| Compound | Method | Highest spin moment in any atom-centred sphere [μB] | Energy change from the most favourable altermagnetic order to the most favourable competing order [meV per magnetic atom] |
|---|---|---|---|
| monoclinic ilvaite CaFe3Si2O8(OH) | r2SCAN+U | 3.94 | -3.7 |